compound  symmetry  system  method  remark  formation energy [eV/atom]
ReWSeS3  -  atomically thin sheet  r2SCAN  -  -0.55
Hg2Mg3Se2Te3  Imm2  -  PBEsol  -  -0.59
Mg5Eu  F-43m  -  r2SCAN  -  -0.03
PtN2O2  R-3m  -  revTPSS  doubtful: it includes the strain energy of another functional's geometry  -0.19
Al6WTi  C2/m  -  PBEsol  -  -0.29
NiCo2Ge2  P4/mbm  -  PBEsol  -  -0.16
Hf6RhSn2  P-62m  -  PBEsol  -  -0.50
IrPt3Ge4  C2/m  -  MACE-MPA-0 (machine-learned potential)  -  -0.35
TiMo2HfO8  P2/m  -  WC  doubtful: it includes the strain energy of another functional's geometry  -2.51
Ru3Cr  Pmmn  -  MACE-MPA-0 (machine-learned potential)  -  0.01
Fe2Ba2O7  Fd-3m  -  r2SCAN  -  -1.64
Al2Mn3B2  Cmmm  spin-polarized, FM  LDA  doubtful: it includes the strain energy of another functional's geometry  -0.44